Relaxed structures from a DFT study of Ru(C6H6)(chd) adsorbed on Al-terminated RuAl(100) precovered with 22.3 Ru per nm²

They can include metastable forms and reference structures, such as a clean host or a free molecule. Learned potentials proposed many of the starting structures, and made any amorphous part.

A slab (Al72C12H14Ru91, net moment 2 μB), relaxed in rev-vdW-DF2 with the first 72 atoms held:
189
Lattice="12.6974 0 0 0 12.6974 0 0 0 30" pbc="T T F"
Al 0 0 6
Al 4.233 0 6
Al 8.465 0 6
Al 2.116 2.116 6
Al 6.349 2.116 6
Al 10.581 2.116 6
Al 0 4.233 6
Al 4.233 4.233 6
Al 8.465 4.233 6
Al 2.116 6.349 6
Al 6.349 6.349 6
Al 10.581 6.349 6
Al 0 8.465 6
Al 4.233 8.465 6
Al 8.465 8.465 6
Al 2.116 10.581 6
Al 6.349 10.581 6
Al 10.581 10.581 6
Ru 2.116 0 7.496
Ru 6.349 0 7.496
Ru 10.581 0 7.496
Ru 0 2.116 7.496
Ru 4.233 2.116 7.496
Ru 8.465 2.116 7.496
Ru 2.116 4.233 7.496
Ru 6.349 4.233 7.496
Ru 10.581 4.233 7.496
Ru 0 6.349 7.496
Ru 4.233 6.349 7.496
Ru 8.465 6.349 7.496
Ru 2.116 8.465 7.496
Ru 6.349 8.465 7.496
Ru 10.581 8.465 7.496
Ru 0 10.581 7.496
Ru 4.233 10.581 7.496
Ru 8.465 10.581 7.496
Al 0 0 8.993
Al 4.233 0 8.993
Al 8.465 0 8.993
Al 2.116 2.116 8.993
Al 6.349 2.116 8.993
Al 10.581 2.116 8.993
Al 0 4.233 8.993
Al 4.233 4.233 8.993
Al 8.465 4.233 8.993
Al 2.116 6.349 8.993
Al 6.349 6.349 8.993
Al 10.581 6.349 8.993
Al 0 8.465 8.993
Al 4.233 8.465 8.993
Al 8.465 8.465 8.993
Al 2.116 10.581 8.993
Al 6.349 10.581 8.993
Al 10.581 10.581 8.993
Ru 2.116 0 10.489
Ru 6.349 0 10.489
Ru 10.581 0 10.489
Ru 0 2.116 10.489
Ru 4.233 2.116 10.489
Ru 8.465 2.116 10.489
Ru 2.116 4.233 10.489
Ru 6.349 4.233 10.489
Ru 10.581 4.233 10.489
Ru 0 6.349 10.489
Ru 4.233 6.349 10.489
Ru 8.465 6.349 10.489
Ru 2.116 8.465 10.489
Ru 6.349 8.465 10.489
Ru 10.581 8.465 10.489
Ru 0 10.581 10.489
Ru 4.233 10.581 10.489
Ru 8.465 10.581 10.489
Al 4.186 0.003 11.939
Al 2.091 2.108 11.949
Al 4.262 4.239 11.949
Al 2.16 6.349 11.934
Al 4.258 8.46 11.949
Al 2.087 10.59 11.95
Al 12.652 0.001 11.98
Al 6.353 2.14 11.956
Al 10.575 2.1 11.986
Al 8.471 4.242 11.984
Al 12.695 4.211 11.954
Al 6.395 6.349 11.98
Al 10.582 6.348 11.967
Al 8.469 8.452 11.986
Al 12.693 8.489 11.953
Al 6.352 10.557 11.954
Al 10.571 10.595 11.985
Al 8.466 12.695 11.969
Ru 6.281 -0.001 13.4
Ru 4.2 2.125 13.444
Ru 2.153 4.229 13.434
Ru 0.072 6.351 13.409
Ru 2.147 8.469 13.435
Ru 4.197 10.578 13.435
Ru 2.042 0.002 13.481
Ru 8.458 2.126 13.513
Ru 12.672 2.099 13.523
Ru 6.378 4.247 13.523
Ru 10.592 4.211 13.506
Ru 4.309 6.351 13.472
Ru 6.37 8.45 13.527
Ru 10.588 8.48 13.505
Ru 8.45 10.564 13.514
Ru 12.662 10.603 13.522
Ru 8.518 6.345 13.573
Ru 10.523 12.694 13.59
Al 4.142 -0.001 14.822
Al 6.279 2.083 14.823
Al 0.082 4.25 14.816
Al 2.228 6.347 14.816
Al 10.757 6.345 14.801
Al 0.072 8.456 14.818
Al 6.262 10.611 14.821
Al 8.278 12.694 14.822
Al 2.095 2.125 14.875
Al 4.25 4.257 14.875
Al 4.238 8.46 14.872
Al 2.09 10.578 14.861
Al 12.605 0.008 14.993
Al 10.562 2.147 14.986
Al 8.499 4.201 14.973
Al 6.432 6.349 14.988
Al 8.487 8.479 14.969
Al 10.548 10.538 14.985
Ru 4.168 2.123 16.411
Ru 0.244 6.355 16.443
Ru 2.203 4.289 16.498
Ru 2.193 8.429 16.465
Ru 4.144 10.619 16.468
Ru 2.066 12.669 16.548
Ru 6.113 12.674 16.5
Ru 8.102 1.932 16.602
Ru 0.177 2.322 16.624
Ru 6.233 4.046 16.582
Ru 10.951 4.412 16.598
Ru 9.001 6.325 16.568
Ru 4.272 6.351 16.604
Ru 10.924 8.281 16.589
Ru 6.176 8.669 16.592
Ru 0.12 10.415 16.611
Ru 8.097 10.75 16.585
Ru 10.076 12.676 16.56
Ru 6.669 6.374 17.526
Ru 8.552 8.507 17.549
Ru 12.401 0.023 17.563
Ru 10.481 2.163 17.571
Ru 8.617 4.139 17.584
Ru 10.425 10.49 17.604
Ru 4.078 0.073 18.073
Ru 2.234 2.161 18.082
Ru 4.188 4.091 18.064
Ru 0.273 4.441 18.133
Ru 2.203 6.39 18.056
Ru 0.27 8.307 18.116
Ru 4.124 8.617 18.122
Ru 2.177 10.472 18.084
Ru 6.021 1.996 18.153
Ru 11.133 6.354 18.207
Ru 6.039 10.696 18.195
Ru 8.034 12.681 18.17
H 6.864 9.497 19.723
H 4.984 7.89 19.836
Ru 3.88 10.752 19.863
C 3.929 0.565 20.111
C 2.737 1.442 20.123
C 4.177 3.516 20.12
C 5.241 1.229 20.204
C 5.358 2.652 20.197
C 2.868 2.864 20.164
C 5.981 9.844 20.344
C 4.88 8.896 20.355
H 1.801 0.995 20.471
H 2.026 3.452 20.539
H 6.073 0.64 20.596
H 6.281 3.092 20.588
H 4.251 4.488 20.628
H 3.794 12.411 20.865
H 2.928 8.466 21.286
C 3.801 9.121 21.284
H 7.078 11.306 21.49
C 6.409 10.45 21.67
C 3.879 10.334 22.02
H 7.017 9.696 22.203
C 5.202 10.863 22.546
H 2.992 10.625 22.591
H 5.15 11.96 22.634
H 5.342 10.492 23.578

A slab (Al72C12H14Ru91, net moment 1.7 μB), relaxed in rev-vdW-DF2 with the first 72 atoms held:
189
Lattice="12.6974 0 0 0 12.6974 0 0 0 30" pbc="T T F"
Al 0 0 6
Al 4.233 0 6
Al 8.465 0 6
Al 2.116 2.116 6
Al 6.349 2.116 6
Al 10.581 2.116 6
Al 0 4.233 6
Al 4.233 4.233 6
Al 8.465 4.233 6
Al 2.116 6.349 6
Al 6.349 6.349 6
Al 10.581 6.349 6
Al 0 8.465 6
Al 4.233 8.465 6
Al 8.465 8.465 6
Al 2.116 10.581 6
Al 6.349 10.581 6
Al 10.581 10.581 6
Ru 2.116 0 7.496
Ru 6.349 0 7.496
Ru 10.581 0 7.496
Ru 0 2.116 7.496
Ru 4.233 2.116 7.496
Ru 8.465 2.116 7.496
Ru 2.116 4.233 7.496
Ru 6.349 4.233 7.496
Ru 10.581 4.233 7.496
Ru 0 6.349 7.496
Ru 4.233 6.349 7.496
Ru 8.465 6.349 7.496
Ru 2.116 8.465 7.496
Ru 6.349 8.465 7.496
Ru 10.581 8.465 7.496
Ru 0 10.581 7.496
Ru 4.233 10.581 7.496
Ru 8.465 10.581 7.496
Al 0 0 8.993
Al 4.233 0 8.993
Al 8.465 0 8.993
Al 2.116 2.116 8.993
Al 6.349 2.116 8.993
Al 10.581 2.116 8.993
Al 0 4.233 8.993
Al 4.233 4.233 8.993
Al 8.465 4.233 8.993
Al 2.116 6.349 8.993
Al 6.349 6.349 8.993
Al 10.581 6.349 8.993
Al 0 8.465 8.993
Al 4.233 8.465 8.993
Al 8.465 8.465 8.993
Al 2.116 10.581 8.993
Al 6.349 10.581 8.993
Al 10.581 10.581 8.993
Ru 2.116 0 10.489
Ru 6.349 0 10.489
Ru 10.581 0 10.489
Ru 0 2.116 10.489
Ru 4.233 2.116 10.489
Ru 8.465 2.116 10.489
Ru 2.116 4.233 10.489
Ru 6.349 4.233 10.489
Ru 10.581 4.233 10.489
Ru 0 6.349 10.489
Ru 4.233 6.349 10.489
Ru 8.465 6.349 10.489
Ru 2.116 8.465 10.489
Ru 6.349 8.465 10.489
Ru 10.581 8.465 10.489
Ru 0 10.581 10.489
Ru 4.233 10.581 10.489
Ru 8.465 10.581 10.489
Al 10.586 2.091 11.949
Al 6.343 2.159 11.936
Al 12.696 4.189 11.937
Al 4.242 4.255 11.946
Al 8.458 4.264 11.95
Al 2.107 2.084 11.95
Al 2.139 6.351 11.952
Al 6.35 6.393 11.977
Al 10.558 6.353 11.956
Al 0.004 8.466 11.966
Al 4.252 8.471 11.983
Al 8.452 8.479 11.987
Al 2.106 10.573 11.982
Al 6.353 10.58 11.971
Al 10.593 10.578 11.985
Al 4.209 12.691 11.956
Al 8.485 12.695 11.956
Al 12.693 12.652 11.979
Ru 6.351 0.075 13.41
Ru 4.223 2.144 13.443
Ru 8.464 2.155 13.434
Ru 2.132 4.196 13.428
Ru 10.569 4.199 13.437
Ru 0.004 6.284 13.406
Ru 12.685 2.037 13.474
Ru 6.349 4.299 13.468
Ru 4.258 6.371 13.519
Ru 8.44 6.381 13.524
Ru 2.144 8.448 13.504
Ru 10.571 8.462 13.504
Ru 4.221 10.584 13.507
Ru 8.487 10.607 13.519
Ru 2.093 12.662 13.523
Ru 10.586 12.677 13.53
Ru 6.354 8.513 13.59
Ru -0.001 10.531 13.575
Al 4.251 0.066 14.818
Al 6.356 2.212 14.837
Al 0.021 4.133 14.793
Al 2.113 6.258 14.819
Al 10.592 6.284 14.814
Al 0.013 8.3 14.805
Al 6.354 10.767 14.808
Al 8.436 0.116 14.851
Al 2.091 2.096 14.862
Al 10.554 2.098 14.882
Al 8.451 4.245 14.884
Al 4.244 4.252 14.877
Al 6.345 6.411 15.012
Al 4.211 8.471 14.983
Al 8.514 8.509 14.966
Al 2.149 10.532 14.969
Al 10.564 10.571 14.99
Al 12.674 12.61 14.992
Ru 4.226 2.173 16.425
Ru 10.697 4.165 16.4
Ru 0.015 6.129 16.434
Ru 2.254 0.089 16.539
Ru 6.335 0.229 16.494
Ru 2.078 4.136 16.477
Ru 6.382 8.976 16.534
Ru 12.672 2.075 16.581
Ru 8.399 2.258 16.583
Ru 6.335 4.243 16.556
Ru 4.068 6.157 16.648
Ru 8.599 6.254 16.577
Ru 1.97 8.096 16.588
Ru 10.782 8.121 16.587
Ru 0.036 10.059 16.584
Ru 4.416 10.909 16.573
Ru 8.3 10.956 16.593
Ru 10.365 0.208 16.661
Ru 4.219 8.549 17.573
Ru 8.561 8.618 17.584
Ru 2.226 10.414 17.605
Ru 10.543 10.493 17.567
Ru 12.651 12.393 17.558
Ru 6.285 6.66 17.689
Ru 2.168 2.14 18.044
Ru 0.004 4.141 18.012
Ru 4.315 0.264 18.113
Ru 6.15 2.186 18.139
Ru 10.481 2.341 18.132
Ru 8.692 4.309 18.122
Ru 1.946 6.083 18.13
Ru 10.757 6.079 18.118
Ru 8.282 0.257 18.155
Ru 4.133 4.051 18.164
Ru 0.039 7.941 18.198
Ru 6.373 11.037 18.181
Ru 6.53 4.682 19.231
C 9.882 4.582 19.875
H 10.845 5.216 19.893
C 3.113 0.936 20.109
C 2.459 2.231 20.126
C 10.129 3.138 20.143
C 4.54 0.801 20.182
H 8.329 1.924 20.184
C 5.393 2.004 20.163
C 4.724 3.32 20.224
C 3.289 3.431 20.182
H 8.699 6.376 20.227
H 2.498 0.065 20.346
C 8.684 5.285 20.29
H 1.462 2.287 20.577
H 11.129 2.957 20.58
H 2.828 4.338 20.586
H 4.945 12.607 20.675
H 6.296 1.913 20.772
H 5.225 4.11 20.835
C 8.998 2.433 20.912
C 7.673 4.636 21.074
H 9.428 1.634 21.538
H 7.097 5.325 21.712
C 8.141 3.37 21.783
H 7.295 2.812 22.215
H 8.749 3.702 22.649

A slab (Al72C12H14Ru91, net moment 2.9 μB), relaxed in rev-vdW-DF2 with the first 72 atoms held:
189
Lattice="12.6974 0 0 0 12.6974 0 0 0 30" pbc="T T F"
Al 0 0 6
Al 4.233 0 6
Al 8.465 0 6
Al 2.116 2.116 6
Al 6.349 2.116 6
Al 10.581 2.116 6
Al 0 4.233 6
Al 4.233 4.233 6
Al 8.465 4.233 6
Al 2.116 6.349 6
Al 6.349 6.349 6
Al 10.581 6.349 6
Al 0 8.465 6
Al 4.233 8.465 6
Al 8.465 8.465 6
Al 2.116 10.581 6
Al 6.349 10.581 6
Al 10.581 10.581 6
Ru 2.116 0 7.496
Ru 6.349 0 7.496
Ru 10.581 0 7.496
Ru 0 2.116 7.496
Ru 4.233 2.116 7.496
Ru 8.465 2.116 7.496
Ru 2.116 4.233 7.496
Ru 6.349 4.233 7.496
Ru 10.581 4.233 7.496
Ru 0 6.349 7.496
Ru 4.233 6.349 7.496
Ru 8.465 6.349 7.496
Ru 2.116 8.465 7.496
Ru 6.349 8.465 7.496
Ru 10.581 8.465 7.496
Ru 0 10.581 7.496
Ru 4.233 10.581 7.496
Ru 8.465 10.581 7.496
Al 0 0 8.993
Al 4.233 0 8.993
Al 8.465 0 8.993
Al 2.116 2.116 8.993
Al 6.349 2.116 8.993
Al 10.581 2.116 8.993
Al 0 4.233 8.993
Al 4.233 4.233 8.993
Al 8.465 4.233 8.993
Al 2.116 6.349 8.993
Al 6.349 6.349 8.993
Al 10.581 6.349 8.993
Al 0 8.465 8.993
Al 4.233 8.465 8.993
Al 8.465 8.465 8.993
Al 2.116 10.581 8.993
Al 6.349 10.581 8.993
Al 10.581 10.581 8.993
Ru 2.116 0 10.489
Ru 6.349 0 10.489
Ru 10.581 0 10.489
Ru 0 2.116 10.489
Ru 4.233 2.116 10.489
Ru 8.465 2.116 10.489
Ru 2.116 4.233 10.489
Ru 6.349 4.233 10.489
Ru 10.581 4.233 10.489
Ru 0 6.349 10.489
Ru 4.233 6.349 10.489
Ru 8.465 6.349 10.489
Ru 2.116 8.465 10.489
Ru 6.349 8.465 10.489
Ru 10.581 8.465 10.489
Ru 0 10.581 10.489
Ru 4.233 10.581 10.489
Ru 8.465 10.581 10.489
Al 6.371 2.147 11.945
Al 0.024 4.212 11.949
Al 8.493 12.675 11.946
Al 4.212 0.021 11.951
Al 2.126 2.123 11.966
Al 10.611 2.076 11.958
Al 8.461 4.228 11.96
Al 4.255 4.277 11.967
Al 10.561 6.328 11.951
Al 2.133 6.37 11.957
Al 6.337 6.358 11.986
Al 8.432 8.438 11.972
Al 4.224 8.477 11.972
Al 12.678 8.48 11.958
Al 2.091 10.607 11.972
Al 6.329 10.559 11.955
Al 10.582 10.565 11.968
Al 0.006 12.685 11.983
Ru 6.36 0.015 13.392
Ru 10.608 4.165 13.441
Ru -0.001 6.339 13.419
Ru 2.11 0.021 13.531
Ru 0.039 2.086 13.515
Ru 8.516 2.078 13.456
Ru 4.276 2.193 13.455
Ru 2.168 4.282 13.478
Ru 6.363 4.261 13.534
Ru 8.434 6.319 13.518
Ru 4.228 6.401 13.547
Ru 10.539 8.417 13.474
Ru 2.084 8.512 13.476
Ru 6.289 8.46 13.545
Ru 8.44 10.532 13.465
Ru 4.181 10.624 13.481
Ru 12.678 10.577 13.543
Ru 10.605 12.643 13.526
Al 4.29 0.127 14.796
Al 6.418 2.101 14.82
Al 0.042 4.229 14.806
Al 10.579 6.242 14.8
Al 6.304 10.645 14.808
Al 8.446 12.641 14.817
Al 10.653 2.032 14.923
Al 2.219 2.219 14.858
Al 8.546 4.142 14.852
Al 2.079 6.428 14.873
Al 8.385 8.409 14.934
Al 12.655 8.418 14.853
Al 10.502 10.46 14.894
Al 4.284 4.323 14.979
Al 6.322 6.365 15.005
Al 4.084 8.578 14.954
Al 2.071 10.608 15.004
Al 0.016 12.67 14.992
Ru 12.623 6.255 16.429
Ru 4.321 10.928 16.432
Ru 6.395 0.062 16.488
Ru 8.513 1.941 16.502
Ru 10.71 4.15 16.497
Ru 2.087 4.413 16.513
Ru 10.54 8.182 16.471
Ru 8.25 10.601 16.518
Ru 2.388 0.344 16.561
Ru 4.473 2.128 16.561
Ru 0.287 2.303 16.578
Ru 6.643 4.014 16.61
Ru 8.668 6.017 16.615
Ru 6.069 8.729 16.556
Ru 10.382 12.389 16.589
Ru 3.914 6.71 16.745
Ru 1.822 8.402 16.683
Ru 12.424 10.289 16.657
Ru 6.317 6.368 17.518
Ru 0.041 12.669 17.511
Ru 4.402 4.439 17.636
Ru 8.287 8.287 17.607
Ru 1.961 10.807 17.616
Ru 10.765 1.902 17.698
Ru 2.389 2.409 18.031
Ru 10.276 10.252 17.999
Ru 6.568 2.015 18.128
Ru 8.713 3.923 18.084
Ru 0.08 4.308 18.075
Ru 10.696 6.112 18.146
Ru 3.989 9.079 18.084
Ru 6.273 10.77 18.117
Ru 8.393 12.596 18.091
Ru 4.416 0.176 18.2
Ru 1.754 6.306 18.215
Ru 12.362 8.091 18.171
Ru 1.87 8.683 19.377
C 3.366 11.566 19.919
C 3.809 10.145 19.981
H 11.765 10.354 20.032
H 11.106 6.428 20.058
C 11.742 7.4 20.063
C 5.242 9.897 20.072
H 2.3 11.745 20.088
C 6.171 10.997 20.212
C 5.664 12.351 20.279
C 4.265 12.622 20.305
H 5.578 8.91 20.398
H 0.732 6.037 20.549
C 0.414 7.088 20.5
H 10.066 8.699 20.523
H 6.359 0.438 20.594
H 7.164 10.795 20.625
H 3.233 9.522 20.719
H 3.892 0.849 20.753
C 11.073 8.476 20.913
C 11.933 9.749 20.955
C 0.711 9.429 21.119
C 1.133 8.064 21.267
H 1.288 10.187 21.659
H 11.602 10.391 21.791
H 1.947 7.744 21.924
H 10.955 8.089 21.945

A slab (Al72C12H14Ru91, net moment 2 μB), relaxed in rev-vdW-DF2 with the first 72 atoms held:
189
Lattice="12.6974 0 0 0 12.6974 0 0 0 30" pbc="T T F"
Al 0 0 6
Al 4.233 0 6
Al 8.465 0 6
Al 2.116 2.116 6
Al 6.349 2.116 6
Al 10.581 2.116 6
Al 0 4.233 6
Al 4.233 4.233 6
Al 8.465 4.233 6
Al 2.116 6.349 6
Al 6.349 6.349 6
Al 10.581 6.349 6
Al 0 8.465 6
Al 4.233 8.465 6
Al 8.465 8.465 6
Al 2.116 10.581 6
Al 6.349 10.581 6
Al 10.581 10.581 6
Ru 2.116 0 7.496
Ru 6.349 0 7.496
Ru 10.581 0 7.496
Ru 0 2.116 7.496
Ru 4.233 2.116 7.496
Ru 8.465 2.116 7.496
Ru 2.116 4.233 7.496
Ru 6.349 4.233 7.496
Ru 10.581 4.233 7.496
Ru 0 6.349 7.496
Ru 4.233 6.349 7.496
Ru 8.465 6.349 7.496
Ru 2.116 8.465 7.496
Ru 6.349 8.465 7.496
Ru 10.581 8.465 7.496
Ru 0 10.581 7.496
Ru 4.233 10.581 7.496
Ru 8.465 10.581 7.496
Al 0 0 8.993
Al 4.233 0 8.993
Al 8.465 0 8.993
Al 2.116 2.116 8.993
Al 6.349 2.116 8.993
Al 10.581 2.116 8.993
Al 0 4.233 8.993
Al 4.233 4.233 8.993
Al 8.465 4.233 8.993
Al 2.116 6.349 8.993
Al 6.349 6.349 8.993
Al 10.581 6.349 8.993
Al 0 8.465 8.993
Al 4.233 8.465 8.993
Al 8.465 8.465 8.993
Al 2.116 10.581 8.993
Al 6.349 10.581 8.993
Al 10.581 10.581 8.993
Ru 2.116 0 10.489
Ru 6.349 0 10.489
Ru 10.581 0 10.489
Ru 0 2.116 10.489
Ru 4.233 2.116 10.489
Ru 8.465 2.116 10.489
Ru 2.116 4.233 10.489
Ru 6.349 4.233 10.489
Ru 10.581 4.233 10.489
Ru 0 6.349 10.489
Ru 4.233 6.349 10.489
Ru 8.465 6.349 10.489
Ru 2.116 8.465 10.489
Ru 6.349 8.465 10.489
Ru 10.581 8.465 10.489
Ru 0 10.581 10.489
Ru 4.233 10.581 10.489
Ru 8.465 10.581 10.489
Al 4.241 8.436 11.949
Al 8.458 8.439 11.949
Al 0.001 8.509 11.935
Al 6.351 10.537 11.938
Al 2.109 10.607 11.949
Al 10.588 10.611 11.949
Al -0.001 0.046 11.978
Al 4.207 0.004 11.955
Al 8.49 0.005 11.955
Al 2.103 2.12 11.986
Al 6.347 2.119 11.968
Al 10.592 2.122 11.984
Al -0.001 4.233 11.968
Al 4.246 4.222 11.982
Al 8.45 4.226 11.986
Al 2.139 6.345 11.953
Al 6.35 6.304 11.978
Al 10.56 6.347 11.954
Ru 0.002 6.422 13.41
Ru 2.12 8.496 13.437
Ru 10.58 8.503 13.436
Ru 4.225 10.546 13.437
Ru 8.479 10.55 13.44
Ru 6.351 12.634 13.4
Ru 2.094 0.021 13.527
Ru 10.598 0.029 13.526
Ru 4.215 2.107 13.515
Ru 8.479 2.11 13.511
Ru 2.133 4.24 13.504
Ru 10.561 4.243 13.507
Ru 4.253 6.312 13.518
Ru 8.448 6.323 13.522
Ru 6.352 8.389 13.477
Ru 12.696 10.657 13.474
Ru 12.693 2.166 13.575
Ru 6.347 4.179 13.585
Al 6.354 1.942 14.818
Al 0 4.405 14.8
Al 2.108 6.421 14.818
Al 10.599 6.431 14.813
Al 0.001 8.581 14.824
Al 6.356 10.491 14.803
Al 4.253 12.618 14.809
Al 8.441 12.627 14.822
Al 4.23 8.428 14.856
Al 8.476 8.447 14.87
Al 2.1 10.588 14.875
Al 10.603 10.601 14.887
Al 12.691 0.081 14.998
Al 2.129 2.139 14.97
Al 10.549 2.148 14.978
Al 4.194 4.207 14.989
Al 8.495 4.212 14.986
Al 6.354 6.261 14.993
Ru 0.013 6.595 16.441
Ru 4.274 10.484 16.446
Ru 8.451 10.509 16.43
Ru 6.34 8.441 16.533
Ru 2.104 8.545 16.488
Ru 10.63 8.551 16.496
Ru 6.329 12.457 16.47
Ru 8.28 1.746 16.61
Ru 4.395 1.771 16.559
Ru 12.68 2.649 16.572
Ru 6.335 3.734 16.569
Ru 1.932 4.579 16.59
Ru 10.766 4.6 16.592
Ru 4.057 6.478 16.623
Ru 8.669 6.526 16.621
Ru 0.004 10.625 16.629
Ru 2.296 12.523 16.602
Ru 10.389 12.579 16.599
Ru 0.015 0.322 17.547
Ru 2.169 2.21 17.553
Ru 10.491 2.269 17.586
Ru 4.144 4.088 17.605
Ru 8.525 4.128 17.573
Ru 6.362 6.073 17.555
Ru 1.941 6.618 18.127
Ru 10.788 6.618 18.131
Ru 0.029 8.544 18.051
Ru 4.161 8.579 18.076
Ru 8.52 8.572 18.097
Ru 6.366 10.439 18.096
Ru 2.343 10.457 18.144
Ru 10.427 10.52 18.074
Ru 4.365 12.395 18.092
Ru 6.314 1.66 18.16
Ru 0.004 4.782 18.209
Ru 8.305 12.366 18.173
Ru 4.413 10.586 19.916
C 7.666 9.146 20.128
C 6.884 10.397 20.141
C 9.849 10.41 20.127
C 9.095 9.151 20.171
H 1.463 10.38 20.209
C 7.652 11.656 20.226
C 9.081 11.651 20.205
H 7.14 8.239 20.439
H 9.604 8.273 20.579
H 10.822 10.409 20.637
H 9.601 12.543 20.566
H 2.574 12.68 20.629
H 7.138 12.52 20.656
C 2.418 10.48 20.776
H 6.043 10.333 20.921
H 2.809 8.372 20.955
C 2.996 11.768 21.057
C 3.121 9.36 21.307
C 4.202 11.732 21.808
H 4.772 12.666 21.862
C 3.725 9.415 22.691
H 4.461 8.603 22.795
C 4.373 10.785 22.978
H 5.446 10.67 23.201
H 2.933 9.2 23.432
H 3.929 11.248 23.878

A slab (Al72C12H14Ru91, net moment 3 μB), relaxed in rev-vdW-DF2 with the first 72 atoms held:
189
Lattice="12.6974 0 0 0 12.6974 0 0 0 30" pbc="T T F"
Al 0 0 6
Al 4.233 0 6
Al 8.465 0 6
Al 2.116 2.116 6
Al 6.349 2.116 6
Al 10.581 2.116 6
Al 0 4.233 6
Al 4.233 4.233 6
Al 8.465 4.233 6
Al 2.116 6.349 6
Al 6.349 6.349 6
Al 10.581 6.349 6
Al 0 8.465 6
Al 4.233 8.465 6
Al 8.465 8.465 6
Al 2.116 10.581 6
Al 6.349 10.581 6
Al 10.581 10.581 6
Ru 2.116 0 7.496
Ru 6.349 0 7.496
Ru 10.581 0 7.496
Ru 0 2.116 7.496
Ru 4.233 2.116 7.496
Ru 8.465 2.116 7.496
Ru 2.116 4.233 7.496
Ru 6.349 4.233 7.496
Ru 10.581 4.233 7.496
Ru 0 6.349 7.496
Ru 4.233 6.349 7.496
Ru 8.465 6.349 7.496
Ru 2.116 8.465 7.496
Ru 6.349 8.465 7.496
Ru 10.581 8.465 7.496
Ru 0 10.581 7.496
Ru 4.233 10.581 7.496
Ru 8.465 10.581 7.496
Al 0 0 8.993
Al 4.233 0 8.993
Al 8.465 0 8.993
Al 2.116 2.116 8.993
Al 6.349 2.116 8.993
Al 10.581 2.116 8.993
Al 0 4.233 8.993
Al 4.233 4.233 8.993
Al 8.465 4.233 8.993
Al 2.116 6.349 8.993
Al 6.349 6.349 8.993
Al 10.581 6.349 8.993
Al 0 8.465 8.993
Al 4.233 8.465 8.993
Al 8.465 8.465 8.993
Al 2.116 10.581 8.993
Al 6.349 10.581 8.993
Al 10.581 10.581 8.993
Ru 2.116 0 10.489
Ru 6.349 0 10.489
Ru 10.581 0 10.489
Ru 0 2.116 10.489
Ru 4.233 2.116 10.489
Ru 8.465 2.116 10.489
Ru 2.116 4.233 10.489
Ru 6.349 4.233 10.489
Ru 10.581 4.233 10.489
Ru 0 6.349 10.489
Ru 4.233 6.349 10.489
Ru 8.465 6.349 10.489
Ru 2.116 8.465 10.489
Ru 6.349 8.465 10.489
Ru 10.581 8.465 10.489
Ru 0 10.581 10.489
Ru 4.233 10.581 10.489
Ru 8.465 10.581 10.489
Al 2.137 6.377 11.948
Al 8.487 8.438 11.946
Al 6.325 10.559 11.947
Al 8.445 0.015 11.955
Al 12.688 0.013 11.971
Al 2.098 2.099 11.957
Al 6.342 2.101 11.97
Al 10.556 2.141 11.972
Al 4.26 4.211 11.951
Al 8.467 4.225 11.985
Al 12.679 4.253 11.955
Al 6.384 6.306 11.959
Al 10.593 6.352 11.965
Al 0.023 8.503 11.966
Al 4.23 8.467 11.959
Al 2.112 10.591 11.985
Al 10.601 10.601 11.953
Al 4.198 12.679 11.971
Ru 2.132 4.245 13.408
Ru 4.292 6.315 13.447
Ru 6.379 8.4 13.43
Ru 8.462 10.562 13.411
Ru 2.072 0.003 13.54
Ru 10.545 0.043 13.476
Ru 4.198 2.083 13.483
Ru 8.439 2.118 13.529
Ru 12.649 2.16 13.486
Ru 6.366 4.179 13.535
Ru 10.571 4.26 13.536
Ru 8.508 6.323 13.518
Ru 0.043 6.414 13.462
Ru 2.142 8.497 13.523
Ru 10.616 8.499 13.467
Ru 0.004 10.631 13.537
Ru 4.211 10.564 13.53
Ru 6.292 12.641 13.468
Al 2.058 2.179 14.832
Al 0.054 4.332 14.809
Al 2.21 6.33 14.812
Al 8.49 8.46 14.838
Al 6.38 10.456 14.815
Al 10.538 10.632 14.835
Al 8.392 12.639 14.818
Al 12.581 0.115 14.916
Al 6.263 1.983 14.879
Al 4.217 4.206 14.857
Al 6.428 6.27 14.931
Al 10.686 6.445 14.878
Al 4.326 8.377 14.854
Al 0.033 8.545 14.94
Al 10.524 2.155 14.965
Al 8.468 4.221 15.003
Al 2.099 10.608 15.005
Al 4.162 12.674 14.956
Ru 0.063 2.465 16.546
Ru 2.147 4.323 16.507
Ru 4.344 6.254 16.528
Ru 0.258 6.383 16.517
Ru 2.314 8.275 16.495
Ru 6.451 8.337 16.507
Ru 10.544 8.661 16.526
Ru 4.44 10.331 16.537
Ru 8.44 10.525 16.461
Ru 6.361 12.386 16.499
Ru 10.295 12.622 16.538
Ru 1.81 0.295 16.626
Ru 8.168 1.81 16.618
Ru 3.985 2.205 16.558
Ru 6.158 3.878 16.569
Ru 10.848 4.546 16.608
Ru 8.75 6.55 16.605
Ru 12.426 10.881 16.635
Ru 8.533 4.156 17.523
Ru 2.112 10.613 17.532
Ru 10.446 2.271 17.559
Ru 0.14 8.652 17.645
Ru 4.057 12.559 17.587
Ru 6.633 6.016 17.784
Ru 12.37 0.371 17.938
Ru 6.039 1.747 17.984
Ru 10.896 6.618 18.036
Ru 4.32 8.345 18.028
Ru 1.988 2.36 18.134
Ru 6.502 10.408 18.143
Ru 4.111 4.223 18.152
Ru 0.152 4.495 18.15
Ru 2.312 6.224 18.201
Ru 8.586 8.613 18.185
Ru 10.353 10.626 18.157
Ru 8.251 12.434 18.163
Ru 6.126 7.674 19.347
H 2.714 7.557 19.625
C 3.513 4.479 20.232
C 2.381 5.413 20.193
C 9.006 9.141 20.248
C 9.898 10.307 20.223
C 6.996 10.688 20.207
C 9.327 11.634 20.225
C 7.903 11.849 20.221
C 4.85 4.982 20.288
C 7.568 9.342 20.284
H 5.655 4.257 20.435
H 3.316 3.445 20.547
H 1.418 4.987 20.508
H 9.97 12.464 20.519
C 2.622 6.844 20.571
H 7.525 0.067 20.69
C 5.143 6.372 20.718
H 9.392 8.229 20.715
H 10.891 10.185 20.672
H 6.024 10.825 20.698
H 7.003 8.618 20.946
H 1.752 7.281 21.082
H 5.975 6.317 21.448
C 3.922 7.054 21.358
H 4.093 8.132 21.506
H 3.758 6.612 22.362
